Q: What does PBEsol give for ordered AlP₀.₅As₀.₅ (R3m, #160) (+1.2% biaxial strain parallel to (0001))?
A: The static dielectric constant ε0 is 11.2.

Q: What does PBE give for cubic BZO (+1.6% biaxial strain parallel to (110))?
A: The lowest zone-centre optic mode frequency (negative when imaginary) is 57.75 cm^-1, the one-third of the trace of the high-frequency dielectric tensor is 4.878 and the directionally averaged long-wavelength refractive index is 2.208.
In experiments on unstrained BaZrO3 (Pm-3m), the electronic permittivity is 4.